When herzenbergite (tin monosulfide) (+1% (100) biaxial strain) is calculated with HSEsol, the computed minimum vertical band gap is 1.726 eV. In experiments on unstrained SnS (orthorhombic, Pnma), the smallest direct gap is 1.3 eV.

When ErLuV₂O₈ (I4̄) is calculated with DD-RSH-CAM, the net magnetization is 0.25 μ_B/atom.

We ran PBEsol on ZrNbV₂N₄ (Pmm2) (remark: without LO-TO splitting) and found that its highest phonon wavenumber at q = 0 (without LO–TO splitting) is 687 cm-1.

When YScCu₂O₂Te₂ (P4mm) is calculated with r²SCAN+D3(BJ)-ATM, the atomic volume is 17.5 Å³/atom.

We ran PBEsol on Ba₂RuAlO₆ (Fm3̄m) (sheared by +4.5% between the [110] and [001] axes) (remark: not the ground state) and found that its net magnetization is 0.28 μ_B/atom.

We ran DD-r²SCANH on GeSi3O8 (C2/m) and found that its computed minimum vertical band gap is 7.672 eV.

We ran HSE06 on Ba2ZnGa (P4/mmm) and found that its computed band gap Eg is 0.00 eV.

When AgPd (P4/nmm) (superlattice with 2/2 periodicity) is calculated with HSE12s, the computed band gap Eg is 0.00 eV.

We ran r2SCAN on AgAlGeSe₃S (P1) and found that its atomic volume is 24.6 Å³/atom.

We ran MACE-MPA-0+D3(BJ) (machine-learned potential) on Ga₂Si₄O₁₁ (P1̄) (remark: without LO-TO splitting) and found that its highest phonon wavenumber at q = 0 (without LO–TO splitting) is 1073 cm-1.

We ran r2SCAN on Al2S3 (I41md) and found that its atomic volume is 24.0 Å³/atom.

We ran optPBE-vdW on Ba₃RhO₆ (C2/m) (remark: not the ground state) and found that its net magnetization is 0.30 μ_B/atom.

When CaRuSn (P4/nmm) is calculated with PBEsol (remark: doubtful), the electron-phonon resistivity at 300 K is 52.9 μΩ cm.

When RhCu₂In (P4/mmm) (uniaxial [001] strain of -1.2%) is calculated with LDA, the atomic volume is 13.5 Å³/atom.

When Ba₂AgAs (R3̄m) is calculated with PET-MAD-S 1.6 (machine-learned potential), the atomic volume is 39.0 Å³/atom.

We ran r²SCAN+rVV10 on In₂CdF₄ (I4/mmm) and found that its lowest Γ-point phonon frequency excluding acoustic modes (imaginary reported as negative) is 62.55 cm-1.

When SrCaSn (F-43m) is calculated with PET-OMat-S (machine-learned potential), the bulk modulus B is 27 GPa.

We ran r2SCAN on CaCu₃Ge (P4mm) and found that its D(E) averaged from about 0.2 eV below to about 0.2 eV above EF is 0.392 states/eV per atom, its intraband plasma frequency ωp (isotropic average) is 6.309 eV, its ωp (basal plane) is 5.536 eV, its Drude plasma frequency for light polarized along c is 7.622 eV, its mean ρ0 × λ over crystal directions is 10.40 10⁻¹⁶ Ω m² and its ρ0λ within the basal plane is 12.78 10⁻¹⁶ Ω m².

We ran PBEsol on MgWPd6 (P4/mmm) and found that its elastic constant C33 is 270.1 GPa, its elastic constant C44 is 112.8 GPa, its isotropic Poisson ratio (VRH) is 0.288, its polycrystalline P-wave velocity is 5.157 km/s, its speed of sound (shear waves, polycrystal) is 2.816 km/s and its elastic Debye temperature θD is 381.4 K.

We ran PBEsol on FrLuO₂ (P6₃/mmc) and found that its electron effective mass is 0.38 m0.

We ran optB88-vdW on TlCdInCl₆ (P312) (remark: doubtful: it relaxed to a cell whose proportions differ from the given one's by over 8%) and found that its atomic volume is 29.5 Å³/atom.

We ran r²SCAN+SOC on B₃AlP₃As (Amm2) and found that its computed band gap Eg is 0.17 eV.

We ran r2SCAN on CuAuSn (I4/mmm) (+0.5% (001) biaxial strain) (remark: without LO-TO splitting) and found that its highest phonon wavenumber at q = 0 (without LO–TO splitting) is 173 cm-1.

We ran PBEsol on Mg₂NbAg₃ (P4/mmm) and found that its electron-phonon resistivity at 300 K is 11.4 μΩ cm.